First-principles data

polar o-HfO2 with 3.12% of the cations replaced by Mg and 1.56% of the O sites left vacant as compensation, lattice-matched to the polar phase's (111) plane under +2% biaxial strain, own minimum-energy orientation, cation disorder from a single Hf31MgO63 SQS; DFT (LDA) (remark: not checked against measurements); energy difference from the polar Pca2_1 film, E − E_film(Pca2_1): 0.0 meV per formula unit